When Y₃AgZn₂ (space group P3̄m1) is calculated with PBEsol, the ρ0λ along c is 23.73 10⁻¹⁶ Ω m². We ran HSE06 on Na₂PbHgCl₆ (space group R3) (uniaxial strain ε = -1.5% along [11̄00]) and found that its theoretical smallest direct gap is 3.760 eV. We ran GFN1-xTB (tight binding) on ordered In₀.₂₅Ga₀.₂₅Al₀.₅P (space group R3m) and found that its average volume per atom is 23 Å³/atom. We ran optB88-vdW on Ti₃Pt₂Si (space group P4/mmm) and found that its average volume per atom is 15 Å³/atom.